Calculated properties

Calculations on tetragonal ordered SrTi0.5Hf0.5O3 (No. 87) with DFT-PBEsol (remark: without LO-TO splitting) yield a highest zone-center phonon of 819 cm⁻¹.

Calculations on orthorhombic ordered Ge0.5Si0.5SbCl (No. 25) (lattice fixed to that of GeSiBi2Cl2) with DFT (LDA) yield a calculated band gap of 0.0 eV.

With optB86b-vdW, we obtain for Mn3RuSi4 (R3) (at 4 GPa) a magnetic moment of 0.3 μB per atom.

With DFT-PBE, we obtain for antifluorite Rb2S (Fm-3m) a bulk modulus of 16 GPa.

With DFT-PBEsol, we obtain for tetragonal NaO4Re (No. 88) a volume of 14 Å³ per atom.

Calculations on rock salt TeZn with DFT (LDA) yield a bulk modulus of 70 GPa. In the lab, TeZn (F-43m) shows a bulk modulus of 50.9 GPa.

With DFT (LDA), we obtain for cubic MnSe2 (No. 205) a density of 7.463 g/cm³, a mean distance to the nearest neighbour of 2.375 Å, a lattice constant a of 5.744 Å and a mean distance from the Se site to its 4 nearest neighbours of 2.421 Å.

With MACE-MPA-0 (machine-learned potential), we obtain for tetragonal ordered Mn3In0.5Ga0.5N (No. 123) (under biaxial strain of -1.5% in the (001) plane) a volume of 12 Å³ per atom.

Calculations on monoclinic B2CoFe (No. 11) with DFT-r2SCAN yield a magnetic moment of 0.3 μB per atom.

Calculations on a sheet of NiBr2 (on the lattice of NiCl2) with PW91+U yield an electron affinity of 4.3 eV.

With SevenNet-l3i5+D3(BJ) (machine-learned potential), we obtain for tetragonal Br2LuO2Sc (No. 99) (under biaxial strain of -3.6% in the (001) plane) an energy relative to the unstrained cell of 30.24 meV/atom and a mean in-plane stress, positive in tension of -7.506 GPa.

With revPBE, we obtain for a 2D slab of C (ΔL/L0 = +2% along the in-plane direction orthogonal to a shortest lattice vector, other dimensions clamped) (remark: doubtful: the k-mesh, or the interpolation on it, may be too coarse; without LO-TO splitting) a highest zone-center phonon of 1509 cm⁻¹.

Calculations on trigonal HfTe6VZr (No. 156) (uniaxial strain ε = +3% along [1-100]) with DFT (LDA) yield a density of states within about 0.2 eV of the Fermi level of 0.515 states/eV per atom, a spin polarisation near the Fermi level of 38.05 % and a largest spin moment on one atom of 1.242 μB.

Calculations on rhombohedral ordered LiTa0.5Nb0.5S3 (No. 146) (under biaxial strain of +2% in the (0001) plane) with PET-OMat-S (machine-learned potential) yield an energy relative to the unstrained cell of 4.463 meV/atom and a mean in-plane stress, positive in tension of 1.831 GPa.

Calculations on Zr2CSn MAX phase (P63/mmc) with DFT-PBE yield a density of states within about 0.2 eV of the Fermi level of 0.412 states/eV per atom.

Calculations on monoclinic HfN6Ti5 (No. 12) (under biaxial strain of +1.6% in the (010) plane) with RPBE yield a volume of 10 Å³ per atom.